Q: What does HSE give for a Si atom (bonded to 3 C at 1.90 to 1.96 Å and 1 Si at 2.49 Å; 1.9 Å from the defect's centre; 6.4 Å into the 4H-SiC from the interface at the C face (000-1) of 4H-SiC) at a C vacancy (charge -2; 6.4 Å into the 4H-SiC from the interface at the Si face (0001) of 4H-SiC) in a stack of SiO2 on the {0001} faces of 4H-SiC (remark: one small model of the interface)?
A: The IAO-derived net atomic charge q(Si) in the ground state is 0.60 e.

Q: What does HSE give for a Si atom (bonded to 1 H at 1.47 Å, 1 N at 1.71 Å and 2 Si at 2.33 to 2.35 Å; bonded to the added H; 1.2 Å into the Si from the interface) at interstitial H (charge 0; spin moment 1 μB; at the interface) in a stack of Si4O5N2/Si(001) (remark: one small model of the interface; atoms move off their sites)?
A: The IAO-derived net atomic charge q(Si) in the ground state is 0.58 e.

Task: estimate the HSE result for a Si atom (bonded to 1 O at 1.70 Å and 2 Si at 2.42 to 2.43 Å; 0.0 Å from the defect's centre; 0.1 Å into the Si from the Si/SiO2 interface at the channel's lower face) at a Si dangling bond (backed by two Si and one O) (charge -1; 0.1 Å into the Si from the Si/SiO2 interface at the channel's lower face) in a stack of Hf0.5Zr0.5O2 on Si(001) with an interfacial SiO2 layer (remark: one small model of the interface).
Answer: IAO-derived net atomic charge q(Si) in the ground state 0.20 e

Q: What does HSE give for a Si atom (bonded to 1 F at 1.57 Å and 3 O at 1.61 to 1.64 Å; bonded to the added F; 5.8 Å into the amorphous SiO2 from the other interface) at an O vacancy with added 2 F (charge 0; 5.3 Å into the amorphous SiO2 from the interface) in a stack of amorphous SiO2 on amorphous InGaZnO4 (model 2) (remark: one small model of the interface)?
A: The IAO-derived net atomic charge q(Si) in the ground state is 1.90 e.

Task: estimate the HSE result for a Si atom (bonded to 3 O at 1.63 to 1.65 Å and 1 Si at 2.47 Å; 1.4 Å from the defect's centre; 5.9 Å into the amorphous SiO2 from the other interface) at an O vacancy (charge 0; 5.6 Å into the amorphous SiO2 from the interface) in a stack of SiO2 on (001)-oriented Si0.75Ge0.25 strained to match the silicon lattice (remark: one small model of the interface; the alloy is an ordered stand-in).
Answer: IAO-derived net atomic charge q(Si) in the ground state 1.39 e

Q: What does HSE give for an added Si atom (bonded to 3 N at 1.78 to 1.79 Å; 1.0 Å into the GaN from the interface at the Ga face (0001) of GaN) at a Ga dangling bond (backed by three N) with Si in place of the Ga (charge +1; spin moment 1 μB; 1.0 Å into the GaN from the interface at the Ga face (0001) of GaN) in a stack of Al2SiO5 on GaN(0001) (remark: one small model of the interface)?
A: The IAO-derived net atomic charge q(Si) in the ground state is 1.11 e.

Q: What does HSE give for a Si atom (bonded to 2 O at 1.63 to 1.66 Å and 2 Si at 2.37 to 2.43 Å; 3.8 Å from the defect's centre; 2.1 Å into the Si from the interface) at a Si vacancy (charge 0; 2.1 Å into the Si from the interface) in a stack of SiO2 on Si(001) with 1.5% biaxial tension (remark: one small model of the interface; atoms move off their sites)?
A: The IAO-derived net atomic charge q(Si) in the ground state is 1.07 e.

Q: What does HSE give for a Si atom (bonded to 2 O at 1.64 to 1.66 Å, 1 Si at 2.31 Å and 1 Ge at 2.33 Å; bonded to the added O; 0.7 Å into the Si0.75Ge0.25 from the Si0.75Ge0.25/SiO2 interface at the channel's upper face) at a Si dangling bond (backed by one Ge, one O and one Si) with added OH (charge 0; 0.2 Å into the amorphous SiO2 from the Si0.75Ge0.25/SiO2 interface at the channel's upper face) in a stack of HfO2/SiO2 on strained Si0.75Ge0.25(001) lattice-matched in plane to Si (remark: one small model of the interface; the alloy is an ordered stand-in)?
A: The IAO-derived net atomic charge q(Si) in the ground state is 1.07 e.

Q: What does HSE give for a Si atom (bonded to 1 H at 1.51 Å and 3 N at 1.68 to 1.78 Å; 2.3 Å from the defect's centre; 2.1 Å into the amorphous Si3N4 from the interface at the metal face (0001) of Al0.25Ga0.75N) at interstitial H (charge +1; 1.8 Å into the amorphous Si3N4 from the interface at the metal face (0001) of Al0.25Ga0.75N) in a stack of Si3N4/Al0.25Ga0.75N structure with polar interfaces (remark: one small model of the interface; includes a wider rearrangement of the stack; a bond of the stack has broken)?
A: The IAO-derived net atomic charge q(Si) in the ground state is 1.23 e.

Task: estimate the HSE result for a Si atom (bonded to 3 O at 1.61 to 1.63 Å and 1 Si at 2.41 Å; 1.2 Å from the defect's centre; 4.6 Å into the amorphous SiO2 from the interface) at an O vacancy (charge 0; 4.3 Å into the amorphous SiO2 from the interface) in a stack of SiO2-on-GaN heterostructure with (1-100) substrate orientation (remark: one small model of the interface).
Answer: IAO-derived net atomic charge q(Si) in the ground state 1.38 e